DFT results

compound  symmetry  experiment  theory  result
Li4(BF4)3F  R3  -  PBE  calculated least direct gap 8.10 eV
ε-bismuth sesquioxide  -  Bi2O3 (β, tetragonal, P-421c): band gap 2.58 eV  HSE06  calculated least direct gap 3.27 eV
Fe3AlO6 (iron aluminum oxide)  No. 160  -  r2SCAN  calculated least direct gap 0.52 eV
KAs2BrCl6  No. 36  -  HSE06  calculated least direct gap 3.81 eV
vacancy-ordered double perovskite Cs2SnBr6  Fm-3m  -  HSE06  calculated least direct gap 2.36 eV; calculated band gap with spin-orbit coupling 2.25 eV
Si2O3ClF  No. 143  -  HSE06  calculated least direct gap 7.42 eV
Zn7Mn2O9  Cm  -  r2SCAN+U  calculated least direct gap 0.78 eV
Ba2AsBr  R-3m  -  HSE06  calculated least direct gap 1.78 eV